compound, symmetry, method, remark, excess enthalpy over a mechanical mixture of Pmm2 TaNbW2Se8 and Pmm2 TaNbW2S8 [meV per atom]
TaNbW2Se3S5, "Pm, #6", rev-vdW-DF2, doubtful: it includes the strain energy of another functional's geometry, -2.688